{"compound": "La4Ga6O15", "space_group": "Ima2", "system": "at T = 300 K", "method": "r²SCAN", "frequency below which heat is carried (50%) [cm-1]": 48, "frequency below which heat is carried (90%) [cm-1]": 264}
{"compound": "YZrO3", "space_group": "C2", "system": "at 300 K", "method": "r²SCAN", "frequency below which heat is carried (50%) [cm-1]": 53, "frequency below which heat is carried (90%) [cm-1]": 142}